Calculated properties

Crystal  Symmetry  Case  Method  Remark  Energy of formation [eV/atom]  experimental value
cubic LaC6  Pm-3m  -  r²SCAN+rVV10  -  1.86  -
tetragonal ScTaFeCo  P4mm  -  PET-OMat-S (machine-learned potential)  -  -0.25  -
trigonal GeBiSb3Te7  P3m1  -  DFT-r2SCAN  doubtful: it includes the strain energy of another functional's geometry  -0.13  -
trigonal MgCdZn2S4  P3m1  -  DFT-PBEsol  -  -0.90  -
orthorhombic SnSi3C4  Pmm2  -  RPBE  doubtful: it includes the strain energy of another functional's geometry  0.08  -
rhombohedral AgAlTe2  R-3m  -  DFT-PBE  -  -0.21  -
LiMgH2  P4/mmm  -  DFT-r2SCAN  -  -0.04  -
Sn2Ga2Te5  P-3m1  -  SCAN  doubtful: it includes the strain energy of another functional's geometry  -0.15  -
orthorhombic LaTbFeO4  Cmc21  -  PBE+U  -  -3.12  -
monoclinic MgZn2O3  Cm  Cm order with 39% unlike pairs  DFT-PBE  doubtful: it includes the strain energy of another functional's geometry  -1.78  -
rhombohedral GaAlO3  R3m  -  DFT-PBEsol  -  -2.45  -
WMoAl10  P312  -  DFT-PBE  -  -0.20  -
rhombohedral ZnSiTe3  R3c  -  MACE-MPA-0 (machine-learned potential)  -  0.00  -
W2Mg3  Fmmm  -  SCAN  doubtful: it includes the strain energy of another functional's geometry  0.43  -
hexagonal W3PtS8  P-6m2  -  PBE+D3(BJ)  -  -0.64  -
monoclinic ZrTiSi2  P21/m  -  LAK  doubtful: it includes the strain energy of another functional's geometry  -0.76  -
In2GaAlSe6  P-6m2  -  SevenNet-0+D3(BJ) (machine-learned potential)  -  -0.51  -
BiTaC2  P3m1  -  DFT (LDA)  doubtful: it includes the strain energy of another functional's geometry  0.84  -
Li2SbNbO6  P4/mmm  -  DFT-PBEsol  -  -1.98  -
LaSn2  Cmmm  -  MS2  doubtful: it includes the strain energy of another functional's geometry  -0.78  -
CuPt-ordered InGaSb2  R3m  -  revPBE  -  -0.15  -
ZrSiO4  Pmc21  -  SevenNet-0 (machine-learned potential)  -  -3.00  ZrSiO4 (phase not stated): formation enthalpy = -2033.4 kJ/mol, or -3.5125 eV/atom (298 K)
CaAl2ZrSe6  I-42m  -  SevenNet-0 (machine-learned potential)  -  -0.90  -
orthorhombic GaAlNAs  Pmm2  -  DFT-PBE  -  -0.33  -